DFT results

Within PBEsol, Ba4Co in Fdd2 is found to have an average DOS within approximately ±0.2 eV of the Fermi level of 1.037 states/eV per atom.

Ta6W in C2/m (ε_biax = +1.5% in the (010) plane) was studied in r2SCAN, where its maximum first-shell bond length around tungsten equals 2.811 Å and its strain along the (010) plane normal equals -1.674 %.